a-SiO2 (4.1 Si-CH3/nm²), C atom (in a molecule with no bond to the surface; bonded to 2 O and C) of intact adsorbed CF3COOH, coverage 0.69 per nm²
functional: PBEsol ΔSCF on r²SCAN+rVV10 geometries
remark: its lab check passed, but had no case like this; one small patch, and a learned potential made the glass; less sure, as electrons probably drifted into a level that the hole pulls down
binding energy E_b of the carbon 1s level with respect to the vacuum level of the surface without adsorbates (calibrated to one measured line): 294.54 eV

Mo(110) surface with a 1/2 ML (2×1) oxygen overlayer in threefold sites, C atom (in CH3; bonded to 3 H, and to 3 Mo of the surface) of reacted AlMe2Cl (split into CH3AlCl (on Mo and O) and CH3 (on Mo)), coverage 0.89 per nm²
functional: PBEsol ΔSCF on r²SCAN+rVV10 geometries
remark: its lab check passed, but had no case like this; other products may be lower
C 1s BE (vs. E_F, one-point calibration to experiment): 283.88 eV

a-HfO2 functionalized with OH at 6.7 groups/nm², C atom (bonded to 3 H and C) of intact adsorbed SiMe3(OEt), coverage 0.84 per nm²
functional: HSE06 ΔSCF on r²SCAN+rVV10 geometries
remark: its lab check passed, but had no case like this; one small patch, and a learned potential made the glass
binding energy E_b of the carbon 1s level with respect to the vacuum level of the surface without adsorbates (calibrated to one measured line): 289.78 eV

bare Si(100), with buckled dimers (p(2×2)), C atom (in CH3; bonded to 3 H, and to Si of the surface) of reacted GaMe3 (split into C2H6Ga (on Si) and CH3 (on Si)), coverage 0.85 per nm²
functional: PBEsol ΔSCF on r²SCAN+rVV10 geometries
remark: its lab check passed, but had no case like this; other products may be lower
binding energy E_b of the carbon 1s level with respect to the vacuum level of the surface without adsorbates (calibrated to one measured line): 288.87 eV